1. AgMg6Pd10 (space group P-31m): r2SCAN meta-GGA resistivity times mean free path along worst axis 19.6 ×10⁻¹⁶ Ω m²
2. Sr2Pd2Sb (space group C2/c): r2SCAN+rVV10 states at Fermi level with spin-orbit coupling 0.40 per eV per atom